Calculated properties

Compound; Symmetry; Theory; Result
orthorhombic HoCoSi₂; Cmcm; r2SCAN meta-GGA; "N_5d(EF) of Ho in states/(eV·Ho atom) 0.47; N_3d(EF) of Co in states/(eV·Co atom) 0.67; N_3p(EF) of Si in states/(eV·Si atom) 0.20"
Ni6AlSb; P4/mmm; r2SCAN meta-GGA; "N_3d(EF) of Ni in states/(eV·Ni atom) 0.78; N_3p(EF) of Al in states/(eV·Al atom) 0.055; N_5s(EF) of Sb in states/(eV·Sb atom) 0.002; N_5p(EF) of Sb in states/(eV·Sb atom) 0.12"
rhombohedral La₃Ni₂Ga₇; R-3m; r2SCAN meta-GGA; "N_5d(EF) of La in states/(eV·La atom) 0.63; N_4f(EF) of La in states/(eV·La atom) 0.081; N_3d(EF) of Ni in states/(eV·Ni atom) 0.47; N_4s(EF) of Ga in states/(eV·Ga atom) 0.036; N_4p(EF) of Ga in states/(eV·Ga atom) 0.27"
tetragonal Ba₂MgZn₃Sn₄; P-4m2; r2SCAN meta-GGA; "N_5d(EF) of Ba in states/(eV·Ba atom) 0.18; N_3d(EF) of Zn in states/(eV·Zn atom) 0.008; N_5s(EF) of Sn in states/(eV·Sn atom) 0.040; N_5p(EF) of Sn in states/(eV·Sn atom) 0.37"
orthorhombic La₃Ni₄In₄; Immm; r2SCAN meta-GGA; "N_5d(EF) of La in states/(eV·La atom) 0.69; N_4f(EF) of La in states/(eV·La atom) 0.078; N_3d(EF) of Ni in states/(eV·Ni atom) 0.36; N_5s(EF) of In in states/(eV·In atom) 0.028; N_5p(EF) of In in states/(eV·In atom) 0.41"
tetragonal SrGa₄; I4/mmm; r2SCAN meta-GGA; "N_4d(EF) of Sr in states/(eV·Sr atom) 0.13; N_4s(EF) of Ga in states/(eV·Ga atom) 0.032; N_4p(EF) of Ga in states/(eV·Ga atom) 0.15"
HfCr5P3; P21/m; r2SCAN meta-GGA; "N_5d(EF) of Hf in states/(eV·Hf atom) 0.65; N_3d(EF) of Cr in states/(eV·Cr atom) 0.81; N_3p(EF) of P in states/(eV·P atom) 0.11"
orthorhombic Ga₈Ge; Fmmm; r2SCAN meta-GGA; "N_4s(EF) of Ga in states/(eV·Ga atom) 0.090; N_4p(EF) of Ga in states/(eV·Ga atom) 0.28; N_4s(EF) of Ge in states/(eV·Ge atom) 0.062; N_4p(EF) of Ge in states/(eV·Ge atom) 0.40"